DFT results

Formula & Space group & Theory & Result & measured \\
\hline
Rb₂AlB₃O₇ & P2₁/c & r2SCAN & volume 13.5 Å³ per atom & - \\
SrCuSb & P63/mmc & HSE06 & calculated least direct gap 1.10 eV; density 5.74 g/cm³ & - \\
SrAu₂Ge₂ & I4/mmm & r2SCAN & mean ε2 of the transitions between bands from 800 to 2500 nm 12.0; mean absorption of a small sphere in water from 700 to 1350 nm 8.7 μm² per μm³; mean absorption of a small sphere in water from 400 to 700 nm 15.4 μm² per μm³ & - \\
TmZn₃ & Pnma & r2SCAN & formation energy -0.41 eV per atom & - \\
LaAcF₆ & Pm3̄ & r2SCAN & volume 13.0 Å³ per atom & - \\
Cu₃S₂ & P4̄2₁m & r2SCAN & magnetic moment 0.13 μB per atom & - \\
potassium tetracyanothallate(III) & Cmmm & r2SCAN & density 2.46 g/cm³; energy above competing phases 546 meV/atom; cohesive energy 4.86 eV/atom & - \\
Ce₂BiN₂ & I4/mmm & r2SCAN & volume 21.7 Å³ per atom & - \\
calcite-type AlBO3 & R-3c & r2SCAN, of the electrons alone, at long wavelengths & refractive index 1.742; birefringence 0.073 & - \\
CuCl & Fm-3m & r2SCAN+rVV10 & density-of-states mass of the electrons 0.28 mₑ; electron mass in the lightest direction 0.28 mₑ; electron mass in the heaviest direction 0.28 mₑ; density-of-states mass of the holes 8.36 mₑ; hole mass in the lightest direction 1.05 mₑ; hole mass in the heaviest direction 1.05 mₑ & CuCl (F-43m): hole mass 2 m_e (from emission band temperature shift, exciton-electron collision emission); CuCl (cubic (Td), F-43m): electron mass 0.4 m_e (single crystal) \\
Ni₂InSn₃ & Fmm2 & r2SCAN & magnetic moment 0.00 μB per atom & - \\
orthorhombic cesium perchlorate & - & HSE06 & calculated band gap 7.74 eV & - \\
YSbO₄ & P2/c & HSE06 & formation energy -2.44 eV per atom & - \\
NaY(TeO₃)₂ & P2₁/c & r2SCAN & formation energy -1.98 eV per atom & - \\
YCd₂SbO₆ & R3 & r2SCAN & electron mass in the lightest direction 0.30 mₑ; electron mass in the heaviest direction 0.33 mₑ; density-of-states mass of the electrons 0.31 mₑ; electrons' distance to the next band at their edge 3.16 eV; electrons' least distance to the next band, among the states near their edge 3.08 eV; hole mass in the lightest direction 3.71 mₑ & - \\
ScAgH & P4/nmm & r2SCAN & volume 13.7 Å³ per atom & - \\
ScZr₂C₃ & P3̄m1 & r2SCAN & magnetic moment 0.00 μB per atom & - \\
AgTe2 & P-3m1 & r2SCAN+rVV10, from the Fermi surface & mean plasma frequency 6.96 eV & - \\
Ba₃SiS & Pm3̄m & r2SCAN+rVV10 & magnetic moment 0.00 μB per atom & - \\
NaAgAs2Te4 & R-3m & HSE06 & calculated band gap 0.68 eV & - \\
GaI & Cmcm & r2SCAN+rVV10 & volume 31.4 Å³ per atom & - \\
MgRuB & Fddd & r2SCAN & formation energy -0.28 eV per atom & - \\
Li3MnCuAs2 & Pnma & r2SCAN & formation energy -0.61 eV per atom & - \\
NbPdCu₄ & F4̄3m & PBEsol with the coupling to phonons & Sommerfeld coefficient γ 16.98 mJ/(mol K²) & - \\
Au₃HgBi₂ & P6̄m2 & r2SCAN & calculated band gap 0.00 eV & - \\
CsVF6 & R-3 & r2SCAN & change of the mean refractive index with pressure 39.92 10⁻³ per GPa; largest acousto-optic figure of merit for longitudinal sound 36.45 10⁻¹⁵ s³/kg; largest Brillouin figure n⁷p²/ρv 283.9 10⁻⁹ m² s/kg & - \\
Li2AuAlP2 & Ibam & r2SCAN+rVV10 & density 4.99 g/cm³; energy above competing phases 124 meV/atom; cohesive energy 3.53 eV/atom & - \\
A-type yttria & - & HSE06 & electronic permittivity 3.90; lowest optical vibration at Γ 141 cm⁻¹; highest vibration at Γ, with the longitudinal shift 658 cm⁻¹ & Y2O3 (Ia-3): electronic permittivity 3.64 \\
ThSi₄O₁₀ & P4/ncc & r2SCAN & formation energy -3.12 eV per atom & - \\
NbRh₂B₂ & P4/mbm & r2SCAN, from the Fermi surface & mean plasma frequency 4.17 eV & - \\
KSrPS₄ & Pnma & r2SCAN+rVV10 & change of the mean refractive index with pressure 38.80 10⁻³ per GPa; largest acousto-optic figure of merit for longitudinal sound 52 10⁻¹⁵ s³/kg; largest Brillouin figure n⁷p²/ρv 968.8 10⁻⁹ m² s/kg & - \\
BaHfS3 & Pnma & HSE06 & calculated band gap 1.67 eV & - \\